Simulation summary

## monoclinic Al2Ba2S5 (space group C2/c, No. 15), start: r²SCAN
GW (G0W0 from r2SCAN) results
computed bandgap: 5.17 eV

## orthorhombic thallium monochloride (TlCl) (space group Pnma, No. 62)
r2SCAN+rVV10 results
mass per unit volume: 6.73 g/cm3
energy relative to competing phases: 18 meV per atom
cohesion energy: 3.01 eV/atom
observed: TlCl (Pm-3m): cohesive energy 2.6 eV per atom; TlCl (cubic, Pm-3m): density 7 g/cm³ (293 K)

## triclinic Nb4Sc4F27 (space group P-1, No. 2)
HSE06 results
computed bandgap: 0.67 eV

## Ga13Sb12Se13 (space group P3)
r2SCAN+D4 results
atomic volume: 29.9 A^3/atom

## Al9O12(AsO4) (space group P3)
r2SCAN results
enthalpy of formation: -2.99 eV/atom

## B3 zinc monoxide
HSE06 results
computed bandgap: 2.42 eV
observed: band gap 3.27 eV (zinc blende)

## (4-3-11) rhombohedral Al12Nb surface (space group R-3, No. 148)
RPBE results
nitrogen adsorption energy calculated with the RPBE functional: -1.25 eV

## orthorhombic strontium nickelate (SrNiO3) (space group Pnma, No. 62)
r2SCAN+rVV10 results
G: 52 GPa
Young's modulus: 134 GPa

## rhombohedral RuCo3Fe4 (space group R-3m, No. 166)
r2SCAN results
maximum on-site magnetic moment: 3.14 μB
magnetization: 2.27 T
unsigned degree of spin polarisation at E_F: 22 %
energy of the lowest non-ferromagnetic order relative to the ferromagnetic state: 85.5 meV per magnetic atom

## orthorhombic AlLi5Te4 (space group Pmmn, No. 59)
optB86b-vdW results
mass per unit volume: 3.56 g/cm3
energy relative to competing phases: 27 meV per atom

## orthorhombic Cu4TeSe5 (space group Pmmn, No. 59)
r2SCAN results
mass per unit volume: 6.15 g/cm3
energy relative to competing phases: 101 meV per atom
cohesion energy: 3.11 eV/atom
N(E_F): 0.64 per eV per atom

## (100) tetragonal AlAuPd2 surface (space group P4/mbm, No. 127)
r2SCAN results
vacuum work function: 4.20 eV